## NbNiSb [Pnma]
DFT (r2SCAN) results
L* (CIELAB colour): 76
a* coordinate in CIELAB color space: -1
CIE b*: 1
C*: 1